First-principles data

compound  symmetry  case  theory  remark  result
bixbyite In<sub>2</sub>O<sub>3</sub>  Ia-3  Al<sub>In</sub>-N<sub>O</sub> complex, in its lowest form at each charge  hybrid DFT (HSE06)  the supercell may bias an open shell's anisotropy; not checked against measurements  lowest principal value of the elastic dipole (positive if it expands the crystal) (charge 0) -11.6 eV; middle principal value of the elastic dipole (positive if it expands the crystal) (charge 0) -9.8 eV; highest principal value of the elastic dipole (positive if it expands the crystal) (charge 0) -8.6 eV
WC-type TaN  -  Fe<sub>Ta</sub>  DFT (r2SCAN)  not checked against measurements  lowest principal value of the elastic dipole (positive if it expands the crystal) -11.7 eV; middle principal value of the elastic dipole (positive if it expands the crystal) -3.6 eV; highest principal value of the elastic dipole (positive if it expands the crystal) -3.6 eV
HfZrO4  Pc  F on O's site next to Ga on Hf's site, an ordered alloy, in its lowest form at each charge  hybrid DFT (HSE06)  not checked against measurements  lowest principal value of the elastic dipole (positive if it expands the crystal) (charge 0) -5.2 eV; middle principal value of the elastic dipole (positive if it expands the crystal) (charge 0) -2.5 eV; highest principal value of the elastic dipole (positive if it expands the crystal) (charge 0) 4.8 eV
wurtzite AlN  P6<sub>3</sub>mc  C<sub>N</sub>-V<sub>Al</sub> complex, in its lowest form at each charge  DFT (r2SCAN)  not checked against measurements  lowest principal value of the elastic dipole (positive if it expands the crystal) (charge -2, Fermi level at the valence band top) -13.4 eV; middle principal value of the elastic dipole (positive if it expands the crystal) (charge -2, Fermi level at the valence band top) 20.9 eV; highest principal value of the elastic dipole (positive if it expands the crystal) (charge -2, Fermi level at the valence band top) 20.9 eV